formula, symmetry, case, method, remark, result
IrAsTe, P213, "neutral Ir-on-Te antisite, 48-atom cell", r2SCAN+rVV10, -, net magnetic moment of the simulation cell (spin only) 1 μ_B; maximum spin magnetic moment on a single atom 0.445 μ_B
V4NiGa(100) slab, Cmmm, 7.8 Å film, DFT (LDA), -, calculated electronic band gap 0.00 eV
YRhGa, Pnma, "Zn replacing Ga, 1 in 8", DFT-r2SCAN, -, cell length a 6.819 Å; unit-cell edge length b 4.266 Å; lattice parameter c 7.764 Å; avg. dopant–NN distance (4 neighbors) 2.644 Å; per-atom volume change ΔV/V0 -0.043 %
KLa2TaO6, R3, "neutral O vacancy (4-fold site), 30-atom cell, from the pure elements", DFT-r2SCAN, -, E_f 6.51 eV
VAu3, I4/mmm, "Ag replacing Au (site 1 of 2), 1 in 24", DFT-r2SCAN, -, electronic density of states near the Fermi level (within about 0.4 eV) 0.671 states/eV per atom; net magnetic moment of the simulation cell (spin only) 0.032 μ_B; maximum spin magnetic moment on a single atom 2.571 μ_B
ordered Hg0.6Zn0.4S, Cm, "neutral S vacancy defect (site 4 of 5), 30-atom cell, from the pure elements", DFT-PBEsol, -, E_f 1.17 eV
ordered PdSe0.5S1.5(100) slab, P2_1, 5.8 Å film, r2SCAN+rVV10, -, electron affinity 4.74 eV
FeNi5, P4/mmm, "(110) surface, 5.2 Å film", DFT-r2SCAN, -, electronic density of states near the Fermi level (within about 0.2 eV) 1.122 states/eV per atom; spin polarisation in the vicinity of the Fermi level -74.78 %; maximum spin magnetic moment on a single atom 3.311 μ_B
Y5RuCu4(110) slab, P4/mmm, 9.6 Å film, DFT-HSE06, doubtful: it includes the strain energy of another functional's geometry, surface energy σ 1.21 J/m^2
LaPtPdIn, P-6m2, "(11-20) surface, 6.9 Å film", DFT-PBEsol, -, work function φ 3.61 eV
CoNi3Cu3, R3m, -, EAM (force field), -, elastic modulus C44 57.07 GPa; Poisson's ratio (Voigt–Reuss–Hill average) 0.301; aggregate compressional wave velocity VP 5.183 km s⁻¹; polycrystalline transverse sound velocity 2.767 km s⁻¹; ΘD (elastic) 409.8 K
Sr4Au3Bi, I4/mmm, "neutral Au vacancy defect (8-fold site), 32-atom cell, from the pure elements", DFT-PBEsol, -, E_f 1.25 eV